formula	symmetry	case	theory	remark	result
ordered Sn0.125Si0.375Ge0.5	Pm	-	HSE	-	calculated max. energy gap near E_F 0.708 eV; calculated HOMO-LUMO gap 0.708 eV
PtSr2I	P21/m	V_{Sr}[0] (7-fold site), 32-atom host supercell	HSE	-	DOS near E_F (about ±0.4 eV) 0.291 states/eV per atom
HgCd2SSe2	Cmc21	(100) facet, thickness t = 12.8 Å	r²SCAN+D3(BJ)-ATM	-	ionisation energy 5.90 eV
strontium orthostannate (Sr2SnO4)	Cmce	Sc_{Sn}, with 25% scandium	HLE17	-	total magnetization of the cell 1 Bohr magnetons; max. atomic spin moment m_s 0.259 Bohr magnetons
TlAcSe2	R-3m	(11-20) facet, thickness t = 9.0 Å	HSE	-	calculated E_g^dir 2.478 eV
In2AgPSe2	I-4m2	(100) facet, thickness t = 4.2 Å	r²SCAN	-	ionisation energy 4.71 eV
Cu3SbSe4	Pmn21	Bi_{Se} (site 1 of 3), 1 out of 16	r²SCAN	-	lattice parameter a 7.913 Å; unit cell dimension b 6.888 Å; lattice parameter c 6.739 Å; ⟨d⟩ from the doped site to its 4 NNs 2.737 Å; ΔV/V (per-atom volumes) 1.450 %
Pb6Se5Te	P-3m1	(10-10) facet, thickness t = 11.3 Å	r²SCAN	-	EA 4.01 eV
CoCuLaP2	I-4m2	-	MACE-MPA-0 (machine-learned potential)	doubtful: it relaxed to a cell whose proportions differ from the given one's by over 8%	formation energy from the elements -0.83 eV/atom
LiZrRhSn	F-43m	-	LDA	-	hole effective mass (harmonic mean over directions) 0.952 m0
Ti8C5	R-3m	Ga_{Ti} (3-fold site), 1 out of 16	GGA-PBEsol	-	substitution energy E_sub 1.73 eV
RhNiF6	R-3	-	HSE	-	magnetic moment per atom 0.38 μ_B/atom
CuNi2Ti	P4/mmm	-	r²SCAN+rVV10	-	DOS near E_F (about ±0.4 eV) 0.459 states/eV per atom
GaCo4Se8	F-43m	(001) facet, thickness t = 15.0 Å	PET-OMat-S (machine-learned potential)	-	surface formation energy 0.35 J/m²
RuLaBa2S2O4	I4/mmm	-	r²SCAN	not the ground state; doubtful: the cell and its end members may not have kept one structure	formation energy referenced to the Fm-3m phases of Ba2LaRuO6 and Ba2LaRuS6 120.1 meV/atom
B20 cobalt monosilicide	P213	Cd_{Si}, 1 out of 16	GGA-PBEsol	doubtful: the moment doesn't fit the electron count, so bands are partly filled on this k-mesh	total magnetization of the cell 0.586 Bohr magnetons; max. atomic spin moment m_s 0.063 Bohr magnetons